First-principles data

gas-phase reaction [Sr(OtBu)2]2 → 2 Sr(OtBu)2 by r²SCAN-D4//PBE0-D3(BJ) (remark: not checked against measurements) → dissociation enthalpy at 298 K 258.3 kJ mol⁻¹
gas-phase dissociative ionization e⁻ + MeN=CH2 → H2CN + CH3⁺ + 2 e⁻, parent molecule: N-methylmethanimine by CCSD(T)//ωB97X-D3(BJ) → thermochemical onset at 0 K 12.85 eV
BH₃ on Ru(0001) with every fcc hollow filled by H, not dissociated, surface concentration 0.99E14 cm-2 by RPBE (remark: a bond of the surface opens) → shortest H-Ru bond length between adsorbate and surface 1.73 Å
tetragonal (P42/nmc) Hf₀.₅Zr₀.₅O₂ doped with Mo on 12.5% of the cation sites and charge-compensating vacancies on 6.25% of the cation sites, zero pressure, one Zr₁₄Hf₁₂Mo₄O₆₄ SQS by DFT-r2SCAN (remark: not checked against measurements; the tetragonal cell is distorted, and is tetragonal only on average) → min(apc, bpc, cpc) 5.078 Å, intermediate edge length of the pseudocubic cell 5.085 Å, largest of the three pseudocubic cell lengths 5.283 Å
a-In–Ga–Zn–O with cation ratio In:Ga:Zn = 2:2:1, In atom (bonded to 5 O; 3.78 Å from the defect) at interstitial H (charge -1; as a hydroxyl; nearest metals In at 2.6 Å, In at 2.8 Å, In at 2.9 Å, Ga at 3.0 Å and In at 3.1 Å) by DFT-r2SCAN (remark: not checked against measurements; a learned potential made the glass; the structure isn't a minimum in HSE06; metals trap two of the electrons, and in HSE06 such forms are almost never as stable as charge +1; includes a lasting rearrangement of the glass; without the cell's charged background, about 0.2 eV higher per unit of positive charge; with the core hole its sign may differ) → In 1s binding energy shift in the initial-state approximation, relative to the In mean in the pristine film 0.15 eV, change in the atom's initial-state In 1s binding energy on introducing the defect 0.21 eV
TiN(111), with a full layer of O in the places of the next N, and H on one O in three, reaction O-H* + Hf(NMe2)4 → O-Hf(NMe2)3* + HNMe2 (Hf(NMe2)4 = tetrakis(dimethylamido)hafnium) at a full inhibitor layer of trimethoxy(propyl)silane (bound by Si(nPr)(OMe)3 + H* → SiC5H13O2* + CH4O; 1.8 per nm²), 1.62 nm² cell, gas at 10 Pa by transition-state theory on optB88-vdW//r²SCAN+rVV10 (remark: not checked against measurements; a surface atom is drawn up, over an unknown barrier; an unconfirmed saddle; the separated products may be too high; with estimated vibrations) → log10 of net reaction events per site per second at 150 °C, disregarding competing reactions -22.9, log10 of net reaction events per site per second at 250 °C, disregarding competing reactions -19.5, log10 of net reaction events per site per second at 350 °C, disregarding competing reactions -17.2
GaN in the wurtzite structure, (0001) thin film under +1% biaxial strain by DFT (LDA) (remark: not checked against measurements) → kt^2 2.2 %
a shorted capacitor of polar (Pca21) Hf0.5Zr0.5O2 (111) between Ru(0001) electrodes, 6 cation planes thick, ordered alloy, hcp Ru strained to fit the film, abrupt single-domain model, polarization counted from cubic fluorite, with Si in place of all the outermost cations at its top interface, polarized toward the top interface by RPBE on r²SCAN+rVV10 geometries (remark: not checked against measurements; the film became distorted at an interface) → electron barrier shift ΔΦe at the upper interface (nonstoichiometric minus stoichiometric) 0.29 eV
h-BN-like AlN with 4.17% B substitution on the cation sublattice, layers constrained to be planar, epitaxially strained to the (0001) plane of the wurtzite phase at -2% biaxial strain, single Al₄₆B₂N₄₈ SQS by HSE06 on r²SCAN+rVV10 geometries (remark: this method missed its lab check) → theoretical bandgap (counting any defect levels) 5.05 eV
MoSi2 in I4/mmm, Sb on Mo's site by RPBE (remark: not checked against measurements; may not be converged with the cell's size) → ΔEf relative to the most stable Sb site (Mo-rich limit set by E_f = 0 for a native defect) 7.95 eV, ΔEf relative to the most stable Sb site (Si-rich limit set by E_f = 0 for a native defect) 0.00 eV, relative formation energy of Sb (most stable site = 0) at chemical potentials midway between the two limits 3.94 eV
cubic PdAl intermetallic in P2₁3, (110) slab, outer planes as cut: Al/AlPd/Pd/Pd at depths of 0.0/0.7/1.4/1.7 Å by RPBE//rev-vdW-DF2 (remark: not checked against measurements) → γ_surf 1.51 J m⁻²
step ZnF(ad) + H(ad) → HF(ad) + Zn(ad) on the Ir (111) facet by RPBE//rev-vdW-DF2 (remark: this method puts whole depositions too far uphill) → energy change of the surface reaction, each species adsorbed on its own 0.84 eV
Ba-doped polar orthorhombic HfO₂ (Pca2₁) with Ba on 3.12% of cation sites and charge-compensating vacancies on 1.56% of O sites, (111) film, biaxial strain ε = -2%, one quasi-random cation arrangement in a Hf₃₁BaO₆₃ cell by DFT-r2SCAN (remark: not checked against measurements) → mean static dielectric constant at fixed strain 20.9, κ along the surface normal of the film (static, fixed strain) 22.6, tr(ε∞)/3 4.70, static dielectric tensor component ε11 at fixed strain, with 1 along the long axis a 18.7, εb at fixed strain (static) 21.6, εcc(0) at fixed strain, c being the polar axis 22.3
a-SiO₂ (4.1 OH/nm²), HfI4 adsorbed on a full inhibitor layer of trimethoxy(propyl)silane (bound by Si(nPr)(OMe)3 + H* → SiC5H13O2* + CH4O; 2.8 per nm²), 1.45 nm² slab cell, gas phase at 10 Pa by transition-state theory on HSE06-D3(BJ)//r²SCAN+rVV10 (remark: not checked against measurements; one patch of a glass that a learned potential made; the slab has a lower form; with estimated vibrations) → log10(θ) at adsorption-desorption equilibrium for the intact molecule, 250 °C, reactions ignored -8.4
formation of O⁺ and CrF₄ by cleavage of the rearranged molecular ion CrOF₄⁺ in the gas phase by ωB97M-V//ωB97X-D3(BJ) (remark: not checked against measurements; the double hybrid and the other functionals disagree; spin-contaminated) → fragmentation energy at 0 K 2.58 eV
single Xe atom on free-standing nanoporous graphene (one hexagon of six C atoms removed, 6 pore-edge atoms substituted by O), at the transition state for permeation by r²SCAN+rVV10 → highest harmonic wavenumber of the guest with the sheet frozen 140 cm-1, ω_harm of the guest (2nd highest mode, fixed sheet) 139 cm-1
β-Si3N4 in P63/m, Hf on Si's site by DD-RSH-CAM (remark: this charge state isn't settled) → r_min(Hf–N), charge state q = +1 1.97 Å, hafnium displacement from the lattice site in the +1 charge state 0.14 Å, r_min(Hf–N), charge state q = 0 1.98 Å, hafnium displacement from the lattice site in the 0 charge state 0.14 Å, r_min(Hf–N), charge state q = -1 2.00 Å, hafnium displacement from the lattice site in the -1 charge state 0.29 Å
bare, unpassivated (110) RuAl, Cl atom (bonded to W) of intact adsorbed WOCl4, coverage 1.00 × 10¹⁴ cm⁻² by PBEsol ΔSCF on r²SCAN+rVV10 geometries (remark: its lab check passed, but had no case like this; at best metastable, as a reacted form is lower; a charge-transfer final state, so the main line may lie higher) → Cl 2p3/2 binding energy (referenced to the Fermi level, calibrated to one measured line) 198.01 eV
rutile cell of 8 TiO₂ formula units with 1 Ti replaced with La and 1 H inserted interstitially, lowest-energy configuration found, zero stress, space group P1 by DD-PBE0 on r²SCAN+rVV10 geometries (remark: not checked against measurements; the rutile cell is partly reconstructed) → theoretical bandgap 4.20 eV
the gas-phase reaction WO2Et2 → WO2HEt + C2H4 by ωB97M(2)//PBE0-D3(BJ) (remark: not checked against measurements) → 298 K reaction enthalpy 129.3 kJ mol⁻¹
the reaction cyclo[CH(SiCl)CHCHCHCH]* → (Cp)* + SiCl* on Ru/Si-terminated CsCl-type RuSi(110) by r²SCAN+rVV10//rev-vdW-DF2 (remark: not checked against measurements) → energy change of the surface reaction, each species adsorbed on its own 0.48 eV
Si_2O≡Si dangling bond near the Si(001)/SiO₂ interface, 1.2 Å into the Si from interface 1, total charge 0, reaction: Si• + NH3 → Si-NH2 + H by HISS (remark: one path at one site in one model; the released atom ends up bonded, not free; an end point may not be fully relaxed; more than one step, with one saddle converged; the path dips below its end; not checked against measurements) → activation energy of the reverse reaction 0.58 eV
sodium and scandium co-doped zinc blende ZnO, 4.17 at.% Na and 4.17 at.% Sc on the cation sublattice, zero pressure, one Zn₄₄Na₂Sc₂O₄₈ SQS by r²SCAN+rVV10 (remark: not checked against measurements) → a-axis lattice parameter 4.566 Å
otherwise H-covered Si(001) with a (2×1) reconstruction, reaction Si2H6(g) → SiH3* + SiH3* (dissociative adsorption) at the two atoms of one dimer (bare Ge and bare Ge), 2.36 nm² simulation cell by HSE06-D3(BJ)//r²SCAN+rVV10 (remark: r2SCAN+rVV10 missed its lab check on barriers) → transition-state energy relative to the adsorbed state 0.84 eV, TS energy vs. separated reactants 0.25 eV, reverse reaction barrier 2.69 eV, effective energy barrier (largest climb from any state to any later state on the path) 0.84 eV